At the DFT-r2SCAN level, alpha-sodium metaaluminate [R-3m] (temp. 300 K) shows a median v<sub>g</sub> of heat-carrying phonons along the κ<sub>max</sub> direction of 3.5 km/s and a median lifetime of heat-carrying phonons along the direction of highest thermal conductivity of 2.8 ps. According to DFT-r2SCAN, monoclinic ZnSiP [C2/m] (temp. 600 K) has a median v<sub>g</sub> of heat-carrying phonons along the κ<sub>max</sub> direction of 2.8 km/s and a median lifetime of heat-carrying phonons along the direction of highest thermal conductivity of 3.3 ps. According to DFT-r2SCAN, AgPtIrO6 [P-31c] (at 300 K) has a median v<sub>g</sub> of heat-carrying phonons along the κ<sub>max</sub> direction of 2.0 km/s and a median lifetime of heat-carrying phonons along the direction of highest thermal conductivity of 16 ps. At the DFT-r2SCAN level, tetragonal AgGaAl<sub>4</sub>S<sub>8</sub> [P-42m] (temp. 600 K) shows a median heat-carrier speed in the least thermally conductive direction of 2.0 km/s and a median phonon scattering time for heat-carrying modes in the direction of poorest heat conduction of 17 ps. According to DFT-r2SCAN, calcium ferrite-type strontium scandate (temp. 600 K) has a median v<sub>g</sub> of heat-carrying phonons along the κ<sub>max</sub> direction of 2.6 km/s and a median lifetime of heat-carrying phonons along the direction of highest thermal conductivity of 1.6 ps. At the DFT-r2SCAN level, ErAsSe [Pnma] (at 600 K) shows a median v<sub>g</sub> of heat-carrying phonons along the κ<sub>max</sub> direction of 1.5 km/s and a median lifetime of heat-carrying phonons along the direction of highest thermal conductivity of 4.1 ps. At the r2SCAN+rVV10 level, mitrofanovite Pt<sub>3</sub>Te<sub>4</sub> (temp. 300 K) shows a median heat-carrier speed in the least thermally conductive direction of 0.86 km/s and a median phonon scattering time for heat-carrying modes in the direction of poorest heat conduction of 73 ps. At the DFT-r2SCAN level, monoclinic Ga<sub>2</sub>Al<sub>2</sub>GeO<sub>8</sub> [C2/m] (temp. 300 K) shows a median v<sub>g</sub> of heat-carrying phonons along the κ<sub>max</sub> direction of 3.3 km/s and a median lifetime of heat-carrying phonons along the direction of highest thermal conductivity of 11 ps. According to r2SCAN+U, trigonal CsV(SO<sub>4</sub>)<sub>2</sub> [P-3] (temp. 600 K) has a median v<sub>g</sub> of heat-carrying phonons along the κ<sub>max</sub> direction of 2.0 km/s and a median lifetime of heat-carrying phonons along the direction of highest thermal conductivity of 0.77 ps. At the DFT-r2SCAN level, orthorhombic auric oxide [Fdd2] (temp. 300 K) shows a median heat-carrier speed in the least thermally conductive direction of 1.3 km/s and a median phonon scattering time for heat-carrying modes in the direction of poorest heat conduction of 70 ps. According to r2SCAN+rVV10, tetragonal BaSr<sub>3</sub>Bi<sub>2</sub>O [I4mm] (temp. 600 K) has a median v<sub>g</sub> of heat-carrying phonons along the κ<sub>max</sub> direction of 1.5 km/s and a median lifetime of heat-carrying phonons along the direction of highest thermal conductivity of 5.6 ps. At the r2SCAN+rVV10 level, hexagonal indium monosulfide [P6<sub>3</sub>/mmc] (temp. 600 K) shows a median heat-carrier speed in the least thermally conductive direction of 0.97 km/s and a median phonon scattering time for heat-carrying modes in the direction of poorest heat conduction of 31 ps. At the r2SCAN+U+rVV10 level, CdI2-type vanadium diiodide (temp. 600 K) shows a median heat-carrier speed in the least thermally conductive direction of 0.76 km/s and a median phonon scattering time for heat-carrying modes in the direction of poorest heat conduction of 11 ps. According to r2SCAN+rVV10, rhombohedral CrP<sub>2</sub>S<sub>6</sub> [R3] (temp. 600 K) has a median v<sub>g</sub> of heat-carrying phonons along the κ<sub>max</sub> direction of 2.5 km/s and a median lifetime of heat-carrying phonons along the direction of highest thermal conductivity of 6.9 ps. At the DFT-r2SCAN level, triclinic AgZn<sub>2</sub>WO<sub>6</sub> [P1] (temp. 300 K) shows a median v<sub>g</sub> of heat-carrying phonons along the κ<sub>max</sub> direction of 1.8 km/s and a median lifetime of heat-carrying phonons along the direction of highest thermal conductivity of 8.1 ps. According to DFT-r2SCAN, rhombohedral BaGe(BO<sub>3</sub>)<sub>2</sub> [R-3] (temp. 300 K) has a median v<sub>g</sub> of heat-carrying phonons along the κ<sub>max</sub> direction of 2.5 km/s and a median lifetime of heat-carrying phonons along the direction of highest thermal conductivity of 11 ps.